Calculated properties

Calculations on monoclinic As8Ba11Fe6O40 [#12] with r2SCAN+U yield a volume of 16.2 Å³ per atom. Calculations on GeV2S5 [P-1] with r2SCAN+rVV10 (remark: the magnetic order is undecided) yield a largest atomic moment of 1.05 μB, a magnetisation of 0.15 T, a size of the spin polarisation at Fermi level of 20 % and a lead of parallel spins over the best other order of 0.0 meV per magnetic atom. With r²SCAN, we obtain for cubic Al4C2Si [#227] a volume of 13.9 Å³ per atom. Calculations on orthorhombic MoN6Zr3 [#31] with r²SCAN yield a volume of 10.8 Å³ per atom. With r2SCAN+U+rVV10, we obtain for orthorhombic F2SeV [#59] a largest atomic moment of 1.52 μB, a magnetisation of 0.00 T and a lead of parallel spins over the best other order of -6 meV per magnetic atom. With r²SCAN, we obtain for orthorhombic Ag3GaSe4Sr [#52] a calculated band gap of 0.69 eV. Calculations on monoclinic KNaNpO3 [#12] with r²SCAN yield a volume of 15.9 Å³ per atom. Calculations on FeSeF7 [C2/c] with r2SCAN+U+rVV10 yield a density of 3.41 g/cm³ and an energy above competing phases of 97 meV/atom. With r2SCAN+rVV10, we obtain for tetragonal BiCu2O3 [#139] a largest atomic moment of 0.38 μB, a magnetisation of 0.00 T, a size of the spin polarisation at Fermi level of 0.00 % and a lead of parallel spins over the best other order of -22.6 meV per magnetic atom. With r2SCAN+rVV10, we obtain for RhVS4 [C2/m] a net moment of 0.00 μB per atom. With r²SCAN, we obtain for tetragonal Hf3Mn2MoN3 [#129] a volume of 12.7 Å³ per atom. With PBEsol+DMFT at 600 K with a fixed double counting, paramagnetic, we obtain for tetragonal Co5Ga4 [#139] (double counting: fixed, bands: pbesol, kelvin: 600) a paramagnet's gap by DMFT of 0.0 eV, a mass enhancement by DMFT of 2.30, an electronic heat capacity coefficient γ by DMFT, per formula unit of 49.8 mJ/(mol K²), a paramagnet's largest lasting local moment along one axis by DMFT of 0.79 μB and a largest instantaneous local moment along one axis by DMFT of 1.56 μB.